1. HgCd2O3 (10-11) surface in R-3m, no. 166, half a plane of O termination above Cd: DFT (r2SCAN) surface energy 0.75 J/m²
2. hexagonal K2GeF6 (11-20) surface in P63mc, no. 186, 2 F termination above K2GeF2: DFT (r2SCAN) surface energy 0.27 J/m²
3. HoCuS2 (100) surface in Pnma, no. 62, S termination above Ho: DFT (r2SCAN) surface energy 0.63 J/m²
4. CuC4N2H4Cl2 (20-1) surface in C2/m, no. 12, 2 H termination above 2 C: r2SCAN+rVV10 surface energy 0.23 J/m²